Calculated properties

compound, symmetry, system, functional, remark, result
an extra Ni atom in borosilicate glass with four B to 15 Si, -, "charge 0, mean over cells", PBEsol on r2SCAN geometries, not checked against measurements; the glass is a bond-switching model, activation barrier for moving 10 Å from the ground-state site 1.05 eV
quartz (SiO2), No. 154, "hafnium-germanium pair (Hf_Si–Ge_Si), charge -1, spin 1/2, about C1 symmetry, nucleus: Ge with 4 O at 1.79 to 1.96 Å, part of the defect and with the most spin", PBEsol on HSE06 geometries, "a lower, rearranged state exists; the isotropic part lacks core polarization", isotropic component of the germanium-73 hyperfine tensor -739 MHz; anisotropic ⁷³Ge hyperfine coupling constant b (A∥ = a + 2b) -14.5 MHz
an extra O atom in amorphous Ti47N33O20, -, "in one cell, at the highest saddle of the easiest endless path, with nearby atoms Ti 2.02, Ti 2.02, Ti 2.28 Å away, without zero-point energy", r2SCAN, "not checked against measurements; a cell of the glass isn't fully settled; the settled glass's own saddles weren't calculated, which makes the barrier unsure; one hop may have a higher saddle; exchange with the host's own atoms wasn't searched, and may be easier; for H in metallic glasses such barriers are mostly above the measured ones; a learned potential made the glass", per-atom permeation barrier with respect to gaseous triplet O2 -2.44 eV
single Ar atom with free-standing divacancy-containing graphene, -, activated complex for permeation, rev-vdW-DF2 on r2SCAN+rVV10 geometries, "bonds of the sheet break open; the top is a crossing of two spin states, not a saddle; the spin crossing may be too high", net spin magnetisation 2 μ_B
HF-induced Zr–O bond scission in ZrF3-OSi(OH)3 (a cluster representing zirconium silicate) in water, -, "with 3 extra explicit water molecules and 1 M etchant, route where the new group first attaches to the metal", ωB97M-V/SMD//B3LYP-D4, "this method missed its lab check; includes the metal's uptake of water; the metal may hold too few waters; forms with a further bridge, which can be much lower, were left out", "relative electronic energy of the pre-reactive complex (separated reactants set to zero) -128.6 kJ/mol; electronic energy change from the isolated reactants to the first TS (zirconium–fluorine bond formation and hydrogen transfer) -99.6 kJ/mol; electronic energy change from the separated reactants to the first intermediate (metal bearing a new group other than water, bond still intact) -143.9 kJ/mol; TS2 electronic energy (H transfer, vs. free reactants) -132.3 kJ/mol; electronic energy of the second intermediate (bond intact, new non-water ligand on the metal) relative to separated reactants -148.0 kJ/mol; ΔE(TS3, Zr–O cleavage) relative to isolated reactants -129.8 kJ/mol"
"freestanding (001)-oriented ZrO2 thin film 6 cation layers thick, cut from the ferroelectric orthorhombic Pca2_1 phase", -, "bulk polarization along c, 1×2 supercell, OH⁻ on the positive termination and H⁺ on the negative one, each at a coverage of 2 per 53 Å² cell", HSE06 on r2SCAN+rVV10 geometries, "not checked against measurements; rough, as the bare film leaves this phase", formation energy per pair of surface charges from the clean film and H2O (negative when energetically favoured) -0.635 eV
cassiterite (SnO2), -, "niobium-indium pair (Nb_Sn–In_Sn), charge +1, spin 1/2, about Cs symmetry, nucleus: Nb with 6 O at 1.90 to 2.05 Å, part of the defect, 5.02 Å from the atom with the most spin", r2SCAN on HSE06 geometries, transition-metal guests' couplings missed their lab check; in a test radical the isotropic part was over 25% off the all-electron value, ⁹³Nb isotropic hyperfine coupling constant -0.49 MHz; axial part (A∥ − A_iso)/2 of the niobium-93 hyperfine tensor 0.11 MHz
Si–Ge oxidation by ClO⁻(aq) in SiGe modeled as the SiH3-GeH3 cluster, -, "+3 explicit H2O, 1 M etchant, 1-step oxidation", DLPNO-CCSD(T)/CBS//B3LYP-D4 plus ωB97M-V/SMD solvation, this method missed its lab check, "Gibbs energy change ΔG for forming the prereaction complex from the separated reactants at 25 °C 28.1 kJ/mol; Gibbs energy of the transition state relative to the separated reactants (Si-O forms, Ge-O forms, Si-Ge breaks and O-Cl breaks, 25 °C) 59.7 kJ/mol; Gibbs energy ΔG of the post-reactive complex relative to the reactants at infinite separation (25 °C) -385.5 kJ/mol"
tetragonal (P42/nmc) Hf0.5Zr0.5O2 with Sc on 6.25% of the cation sites and H on 3.12% of the anion sites, -, "stress-free, one quasi-random Hf15Zr15Sc2O62H2 cell", r2SCAN+rVV10, -, "average effective coordination number of O 3.4; d_mean(O), bond length 2.145 angstrom; average effective coordination number of H 2.5; d_mean(H), bond length 2.098 angstrom"
TaN, P-6m2, Ge migration by the interstitial mechanism, r2SCAN, -, germanium Bader net charge in the minimum-energy state -0.48 e; Ge magnetic moment in the lowest-energy configuration 0 μ_B; relaxation volume Ω_rel of the lowest-energy state 23.0 Å3; shortest Ge-N distance in the lowest-energy state 1.88 angstrom; shortest Ge-Ta distance in the lowest-energy state 2.38 angstrom
H interstitial in the interfacial region of HfO2 on In-terminated (001) InP, -, "4.3 Å into the amorphous HfO2 from interface 1, the upper cation-terminated (001) face of InP against HfO2, bonded to 1 O at charge +1, bonded to 3 Hf at charge -1", HSE06, one site in one model; one charge is only metastable; includes a wider rearrangement of the stack; its depth differs with its charge; this method missed its lab check, "Et − Ev (+1/-1), InP 2.06 eV; E_CBM(InP) − ε(+1/-1) -0.74 eV; (+1/-1) charge transition level above the VBM of amorphous HfO2 3.72 eV; EC − Et (+1/-1, a-HfO2) 1.83 eV"
gas-phase ion-pair formation e⁻ + Te(NMe2) → Te⁻ + NMe2⁺ (rearranged) + e⁻, -, -, PBE0-D3(BJ)//ωB97X-D3(BJ), not checked against measurements, thermodynamic threshold energy at 0 K 5.86 eV
"•N≡Ga3 dangling bond with an added F, near the interface of Si3N4 on polar-face GaN", -, "1.0 Å inside GaN from interface 2, Si3N4/GaN on the (000-1) N face", r2SCAN, one site in one model; shallow levels aren't counted; a lower structure may be missing; the passivant doesn't stay bonded at the defect; the defect moves or rebonds away from this site; a nearby site is lower; a lower state of another sort isn't counted; its depth differs with its charge, most stable defect charge state with the Fermi energy at the valence-band maximum of GaN 0.00 e; stable charge state at the CBM of GaN -2 e
substitutional V on the Ni site in amorphous Ni50Ta50, -, averaged over the different sites, r2SCAN, not checked against measurements; a learned potential made the glass; only 1 site gave a value; sites were chosen for an easy hop of the host's atom, migration barrier into a neighboring Ni vacancy 2.29 eV
CdSe, F-43m, "in tension along [111], other stresses relaxed", r2SCAN, on a coarse k-mesh that may miss the band edges, energy gap Eg at the strain of maximum r2SCAN stress 0.40 eV
monoclinic HfO2(010) between TiN(001) electrodes, -, "interstitial O (4.1 Å into the monoclinic HfO2(010) from the electrode's outer plane; nearest its centre are O at 0.0 Å, Hf at 1.9 Å and Hf at 2.0 Å) in a stack", PBEsol on r2SCAN geometries, "atoms' shifts narrowly missed their lab check; one small model of the interface; the stack has a lower, rebuilt form; includes a wider rearrangement of the stack; atoms move off their sites", "defect-induced ΔEB(O 1s) (initial state, one atom 2.8 Å from the defect center, highest of 3 distinct values there) 0.52 eV; change in initial-state O 1s binding energy caused by the defect at one atom 2.9 Å from its centre -0.39 eV; change in initial-state O 1s binding energy caused by the defect at one atom 3.0 Å from its centre -0.82 eV; change in initial-state O 1s binding energy caused by the defect at one atom 3.3 Å from its centre -0.18 eV; change in initial-state O 1s binding energy caused by the defect at one atom 3.4 Å from its centre -0.20 eV; change in initial-state O 1s binding energy caused by the defect at one atom 3.5 Å from its centre -0.21 eV"